DFT results

- Hg2STe in P-4m2: LDA mixing energy relative to HgTe and HgS in the F-43m structure 31.90 meV per atom
- Hg4S3Te in P-43m: HSE06 (remark: doubtful: it includes the strain energy of another functional's geometry) mixing energy relative to HgTe and HgS in the F-43m structure 29.16 meV per atom